Computed values

formula; system; method; remark; result
diamond cubic elemental silicon; Tc_i center, charge -1, spin 1, about Td symmetry, nucleus: Tc with 10 Si at 2.44 to 2.72 Å, part of the defect and with the most spin; r2SCAN on HSE06 geometries; sensitive to the k-mesh; site spin magnetisation (Voronoi-cell integration) 0.793 electrons
the reaction CH3C(CH2)CH3* → CH3C(CH)CH3* + H* on Al-terminated γ-TiAl(110); -; r2SCAN+rVV10//rev-vdW-DF2; "not checked against measurements; the slab's lower magnetic state isn't used"; reaction energy for separately adsorbed reactants and products -0.35 eV